DFT results

wet-etch reaction in which aqueous HF₂⁻ breaks the Ge-Ge bond of germanium modeled as a Ge(GeH₃)(OH)₂-GeH₃ cluster, with 3 extra explicit water molecules and 1 M etchant, via an associative route by PBE0-D3(BJ)/SMD//B3LYP-D4 (remark: this method missed its lab check; the change with temperature is unreliable; ωB97M-V's barriers for Ge and SiGe are far above those from measured etch rates) -> log10(k_Eyring/s⁻¹) per bond at 80 °C with 1 mol/L etchant -5.4
MoP in P6̄m2, no. 187, Irᵢ by PBEsol on r2SCAN geometries (remark: not checked against measurements) -> dissolution energy of Ir, referenced to bulk Ir 5.66 eV
zincblende GeSi, Se_Si, an ordered alloy, charge +1, spin 1/2, about Td symmetry, nucleus: Si with 4 Ge at 2.38 to 2.40 Å, 2.38 Å from the atom with the most spin, mean of 12 alike by PBEsol on HSE06 geometries (remark: the isotropic part lacks core polarization) -> Si-29 contact hyperfine constant 3.28 MHz, b(²⁹Si) (A∥ = a + 2b) 0.07 MHz
gaseous BMe3(OMe2), name: (dimethyl ether)trimethylboron by ωB97X-D3(BJ) -> r(B-C) (center to ligand) 1.604 angstrom, B–O separation 1.876 angstrom, smallest angle between two B–C bonds at the same B atom 114 °, max. bond angle C-B-C 117 °, smallest C–B–O bond angle 101 °, widest C–B–O angle 103 °
hydroxylated (101) face of α-cristobalite SiO₂ with 4.9 OH nm⁻² present as single silanols, band of the bend of OH bonded to Si (mixed with the Si-O stretch of OH bonded to Si; motion of the slab's own bonds; one mode per cell) at the reacting site before the step B-O-H* + Hf(NMe2)4 → B-O-Hf(NMe2)3* + HNMe2 (earlier: BCl3 binds at O-H and loses Cl as HCl, then H2O replaces the grafted group's Cl with OH, releasing HCl (twice)), in-plane cell area of 1.6 nm² by GGA-PBEsol (remark: not checked against measurements) -> out-of-plane IR intensity per cell 38 km/mol
uncoated RuAl(110) substrate, ordered monolayer of the carboxylic acid C5H10O2 (R-COOH → RCOO* + ½ H2, R = butyl), packing density 5.32 molecules/nm², 2 per supercell by rev-vdW-DF2 (remark: this kind of calculation missed its lab check; r2SCAN+rVV10's magnetism here may be an artefact) -> z_max(molecules) − z_max(uncoated surface), excluding H atoms 7.0 angstrom
CH₃CH₂OH/Ir(111) (methylcyclopentadienyl precoverage 1.9 nm⁻²), in-plane cell area 1.61 nm² by r2SCAN+rVV10//rev-vdW-DF2 (remark: the same calculation in rev-vdW-DF2 missed its lab check on clean surfaces; the clean surface's cell may differ in width; it binds differently on the clean surface) -> shift in adsorption energy vs. the clean surface (positive if weaker) 0.20 eV
near-interface V_O–H complex for HfO₂/SiO₂ on Si(001) in model 2, 0.8 Å into amorphous SiO₂ from interface 1, the upper Si(001) face against SiO₂ by HISS (remark: one site in one model; a metastable level in HSE06; the passivant doesn't stay bonded at the defect; includes a wider rearrangement of the stack; the same calculation in HSE06 missed its lab check) -> thermodynamic charge-state transition energy (+1/0) from the top of the silicon valence band 1.00 eV
Ni₃Si in Pm3̄m, no. 221, L1_2 structure, uniaxial tension along [100], all other stress components relaxed by r²SCAN (remark: run without spin, though a magnetic state lies lower at the highest stress) -> length of the most stretched Ni–Ni bond at 0% tensile strain 2.448 angstrom, length of the most stretched Ni–Ni bond at 1% tensile strain 2.457 angstrom, length of the most stretched Ni–Ni bond at 2.5% tensile strain 2.470 angstrom
monoclinic (P21/c) ZrO2 with La on 6.25% of the cation sites, Sc on 6.25% of the cation sites and compensating vacancies on 3.12% of the O sites, stress-free, one quasi-random Zr28La2Sc2O62 cell by r2SCAN+rVV10 -> ECN(O) 3.3, average bond length of O 2.144 angstrom
wurtzite GaN in P63mc, In on Ga's site next to interstitial Ga, charge +3 by r²SCAN -> Q_N (Bader, single atom at r = 0.2 Å from the defect centre) -1.64 e, Q_Ga (Bader, single atom at r = 2.0 Å from the defect centre) 1.58 e, mean Bader charge on 2 Ga atoms at 2.1 Å from the defect centre 1.58 e, Q_N (Bader, single atom at r = 3.0 Å from the defect centre) -1.60 e, mean Bader charge on 3 N atoms at 3.1 Å from the defect centre -1.63 e, mean Bader charge on 3 N atoms at 3.4 Å from the defect centre -1.58 e
wurtzite BeO in P6₃mc, no. 186, nearest-neighbor V_O–Hᵢ pair, charge +1, C3v symmetry, local vibrational mode: the 2nd highest of 2 by PBEsol at r2SCAN's lattice (remark: the H fills the vacancy; may lie within the host's longitudinal optical band) -> vibrational frequency in the harmonic approximation 1083 cm⁻¹
gas-phase dissociative electron attachment e⁻ + Ti(C5Me5)H3 → TiH3 + C5Me5⁻ by ωB97M-V//ωB97X-D3(BJ) (remark: not checked against measurements) -> thermodynamic threshold energy at 0 K 2.53 eV
wurtzite AlN in P63mc, Pd on Al's site, charge -1, spin 1, about Cs symmetry, nucleus: N with 3 Al at 1.84 to 1.85 Å and 1 Pd at 2.13 Å, 2.13 Å from the atom with the most spin, mean of 2 alike by DD-PBE0 on HSE06 geometries -> isotropic ¹⁴N hfcc 11.4 MHz, axial part b of the ¹⁴N hyperfine interaction (A∥ = a_iso + 2b) 4.90 MHz, CQ(¹⁴N) 1.90 MHz, site spin magnetisation (Voronoi-cell integration) 0.208 electrons
diffusion of the interstitial B along the (112)[1-10] symmetric tilt grain boundary in θ-CuAl2 by GGA-PBEsol (remark: not checked against measurements) -> migration energy barrier in the [11̄0] direction 0.98 eV, migration energy barrier in the [111̄] direction 0.88 eV, minimum migration barrier over directions, relative to the bulk value 0.61 eV, migration barrier in the easiest direction minus the bulk's, plus the segregation energy 0.55 eV
Rh in Fm3̄m, no. 225, under [211] uniaxial tensile stress by r²SCAN (remark: run without spin, though a magnetic state lies lower at the highest stress; past the first instability in r2SCAN) -> length of the most stretched Rh–Rh bond at 10% tensile strain 2.878 angstrom, length of the most stretched Rh–Rh bond at 12.5% tensile strain 2.927 angstrom, length of the most stretched Rh–Rh bond at 15% tensile strain 2.977 angstrom, length of the most stretched Rh–Rh bond at 17.5% tensile strain 3.027 angstrom
non-crystalline In-Zn oxide of metal composition In:Zn = 1:5, O atom (neighbours Zn at 1.97 Å (which has 4 O), Zn at 1.98 Å (5 O), Zn at 2.07 Å (4 O), In at 2.16 Å (5 O); 2.86 Å from the defect) at an O vacancy (charge +2; the missing O was bonded to 2 In and 2 Zn; nearest metals In at 1.8 Å, Zn at 2.2 Å, Zn at 2.5 Å, In at 2.9 Å and Zn at 3.2 Å) by LAK with a full core hole on r2SCAN geometries (remark: such values missed their lab check; a learned potential made the glass) -> O K-edge XAS onset shift vs. the same atom in the defect-free structure -1.86 eV, shift in the center of gravity of the O K-edge absorption relative to the same atom without the defect -0.01 eV
F diffusion along the coincidence interface of Rh(111) with two sheets of graphene, supercell with 13:16 surface unit cells, rotation angle 13.9°, in-plane strains in graphene of -1.6% and -1.6% by r2SCAN+rVV10 (remark: the same calculation in r2SCAN missed its lab check; an idealized interface) -> interstitial F migration energy along [1̄01] 0.42 eV, interstitial F migration energy along [12̄1] 0.42 eV
CH₃CHOH adsorbate on Mo(110) precovered with acetylacetonate (acac) at an areal density of 2.3 nm⁻², 1.75 nm² cell, acac: acetylacetonate by optB88-vdW//rev-vdW-DF2 (remark: the same calculation in rev-vdW-DF2 missed its lab check on clean surfaces; the layer has a lower arrangement that the search missed; the clean surface's cell may differ in width) -> shift in adsorption energy vs. the clean surface (positive if weaker) 0.55 eV
adsorbed SiH₃SiHSiH₃ on the mixed Ru/Si-terminated (110) surface of CsCl-type RuSi with a precoverage of 7.2 Cl atoms per nm², in-plane cell area 0.97 nm² by rev-vdW-DF2 (remark: this method missed its lab check on clean surfaces; the surface itself rearranges; the layer rearranges into a higher form than its reference, and a lower one may exist; an adsorbate has partly split; an adsorbed state may be short-lived; a bond is so stretched that an adsorbate may be little more than its pieces; the clean surface was searched harder than the layer) -> shift in adsorption energy vs. the clean surface (positive if weaker) 1.36 eV
protolytic elimination of HBr from TiBr₄ + CH₃CH₂OH to form Ti(CH₃CH₂O)Br₃ in the gas phase by ωB97X-D3(BJ) -> internuclear separation of the reacting Ti–Br bond in the first reactant 2.30 angstrom, Mayer bond order of the first reactant's reacting titanium–bromine bond 1.24, Hirshfeld partial charge on the Ti atom of the first reactant 0.30 e, reacting H-O bond distance in reactant 2 0.96 angstrom, H–O Mayer bond order in the second reactant (reacting bond) 0.98
amorphous multicomponent oxide with In, Ga and Zn cations in a mole ratio of 1:3:6, H atom (neighbours Zn at 1.66 Å (which has 3 O), Zn at 1.67 Å (3 O); nearest O at 2.82 and 2.94 Å) at an O vacancy holding two H (charge 0; as two H on metals; the missing O was bonded to 4 Zn; nearest metals Zn at 1.8 Å, Zn at 2.1 Å, Zn at 2.4 Å, Zn at 2.8 Å and Ga at 3.4 Å) by r²SCAN (remark: such values missed their lab check, which had only other elements; a learned potential made the glass) -> ²H quadrupole coupling constant C_Q 0.064 MHz, quadrupole asymmetry parameter η 0.46
beta-Ga₂O₃ in C2/m, no. 12, nearest-neighbor Li_Ga–Li_Ga pair, charge -1, spin 1/2, on the Ga site with 4 O at a mean 1.84 Å and the Ga site with 4 O at a mean 1.84 Å, about C2 symmetry, nucleus: Ga with 6 O at 1.94 to 2.10 Å, 1.94 Å from the atom with the most spin, mean of 2 alike by DD-PBE0 on HSE06 geometries (remark: the isotropic part lacks core polarization) -> Fermi contact term for ⁶⁹Ga -48.4 MHz, ⁶⁹Ga anisotropic hyperfine parameter b (A∥ = a + 2b) 0.50 MHz
interstitial-type O defect near the interface of an orthorhombic Hf₀.₅Zr₀.₅O₂(100) layer on non-crystalline SiO₂, 3.0 Å into the orthorhombic Hf0.5Zr0.5O2 from interface 2, bonded to 1 Hf + 2 Zr at charge +1, bonded to 1 Hf + 2 Zr at charge -2 by HSE (remark: one site in one model; the defect moves or rebonds away from this site; its depth differs with its charge; this method missed its lab check) -> isotropic part of the 17O hyperfine tensor at the atom with the largest spin, charge state -1 -62.0 MHz